Simulation summary

Li6Mg3CrGe2O12 (P1, #1); r2SCAN+U; maximum longitudinal piezoelectric coefficient d_33: 15.1 pC/N; maximum effective transverse piezoelectric coefficient e31,f: 0.98 C/m2; hydrostatic charge constant (d_h): 2.8 pC/N; maximum shear piezoelectric coefficient: 18.4 pC/N
Mg4MnTe4S (I-4, #82); r2SCAN+rVV10; maximum longitudinal piezoelectric coefficient d_33: 4.5 pC/N; highest longitudinal piezoelectric stress constant: 0.18 C/m2; maximum effective transverse piezoelectric coefficient e31,f: 0.17 C/m2; hydrostatic charge constant (d_h): 0.0 pC/N; maximum shear piezoelectric coefficient: 7.9 pC/N
rhombohedral bismuth ferrite (R3c, #161); r2SCAN+U+rVV10; maximum longitudinal piezoelectric coefficient d_33: 65.1 pC/N; highest longitudinal piezoelectric stress constant: 4.77 C/m2; maximum effective transverse piezoelectric coefficient e31,f: 5.12 C/m2; hydrostatic charge constant (d_h): 23.5 pC/N; algebraically smallest principal piezoelectric strain constant under a polar-axis field: 4.3 pC/N; maximum shear piezoelectric coefficient: 124.4 pC/N